Calculated properties

crystal; symmetry; system; functional; remark; result
MgZn7Se8; F-43m; substitutional Bi impurity at the Zn site (BiZn), ordered compound, not a random alloy, Wyckoff site 4b, 4 × Se at d_avg = 2.47 Å; DD-RSH-CAM; "a lower state may be missing; a further charge may be stable"; lower limit of the stable charge states -1 e
peroxyacetic acid/HF oxidation of the Ge-Ge bond in Ge(OH)3-GeH3, a cluster model of germanium, in water; -; stepwise oxidation by 1 molar preassociated etchant with 3 added explicit waters; ωB97M-V/SMD//B3LYP-D4; this method missed its lab check; "Gibbs free energy of the third intermediate (adduct) relative to the separated reactants at 25 °C 42.2 kJ mol⁻¹; Gibbs energy of the fourth transition state relative to the separated reactants (Ge-O forms, Ge-Ge breaks, O-O breaks and H transfer, 25 °C) 95.6 kJ/mol; Gibbs energy ΔG of the post-reactive complex relative to the reactants at infinite separation (25 °C) -368.0 kJ mol⁻¹"
θ-Al2O3; -; N–H complex (N_O–H_i), charge -1, spin 1/2, on the O site with 3 Al at a mean 1.83 Å, about Cs symmetry, nucleus: Al with 6 O at 1.82 to 2.01 Å, 4.1 Å from the atom with the most spin, mean of 2 alike; HSE06; "this charge is never the stable one; the isotropic part lacks core polarization"; "a_iso(²⁷Al) 39.8 MHz; ²⁷Al anisotropic hyperfine constant b (A∥ = a + 2b) 1.29 MHz"
yttrium in place of an ruthenium atom in amorphous Ru70Ta30; -; mean value over the sites sampled; RPBE on r2SCAN geometries; "not checked against measurements; a learned potential made the glass"; E_f of the substitutional defect relative to bulk Y and bulk Ru 0.81 eV
Ir; Fm-3m; adsorbed C* on the (111) facet, carbon coverage of one atom per 8.1 Å of step, on unreconstructed vicinal (332) with terraces of width 12.5 Å and close-packed B steps exposing triangular microfacets; PBEsol; the same calculation in r2SCAN+rVV10 missed its lab check; "energy gain on moving from the preferred terrace site to the preferred step site (positive if more stable at the step) 0.19 eV; change in step energy per unit length on moving C from the terrace to the step -23 meV/Å; dilute-limit Boltzmann estimate of log10(best step site occupancy/best terrace site occupancy) at 25 °C 3.2; dilute-limit Boltzmann estimate of log10(best step site occupancy/best terrace site occupancy) at 200 °C 2.0; dilute-limit Boltzmann estimate of log10(best step site occupancy/best terrace site occupancy) at 400 °C 1.4"
Zn2SnO4 (P4122) with 3.12% of the O sites occupied by F (1.5×10²¹ cm⁻³); -; q = 0 dopants repeated periodically, site bonded to 3 Zn and 1 Sn, r2SCAN lattice constants of the undoped host, site point group 1, spin-orbit omitted; HSE06 on r2SCAN geometries; "not checked against measurements; another form is close in energy, and other methods may prefer it"; "VBM energy of the doped crystal relative to the pristine VBM, after alignment at the host cores -0.045 eV; retained spectral weight at the valence band maximum (VBM) 92 %; F contribution to the valence band maximum 0.0 %; energy shift of the bottom of the conduction band on doping, with the cores of the host atoms lined up -0.262 eV; CBM spectral weight 99 %; percentage contribution of fluorine to the conduction band minimum (CBM) 0.8 %"
amorphous mixed oxide of indium, gallium and zinc in the atomic proportions 2:1:2; -; "O atom (bonded to 2 In and 1 Zn; 2.90 Å from the defect) at interstitial H (charge +1; as a hydroxyl; nearest metals Zn at 2.4 Å, In at 2.7 Å, In at 2.7 Å, In at 2.8 Å and Zn at 2.9 Å)"; r²SCAN; "not checked against measurements; a learned potential made the glass; without the cell's charged background, about 0.2 eV higher per unit of positive charge; with the core hole its sign may differ"; "O 1s BE shift (initial state only) vs. mean O BE of the defect-free film -0.64 eV; initial-state O 1s core-level binding energy shift relative to the same atom in the defect-free structure -0.30 eV"
an O vacancy with added N near the interface of amorphous Al2O3 on amorphous InGaZnO4; -; 6.6 Å into the amorphous InGaZnO4 from interface 2; r²SCAN; "one site in one model; includes a wider rearrangement of the stack; not checked against measurements"; energy required to remove the N atom to a free neutral atom at fixed defect charge 0 3.36 eV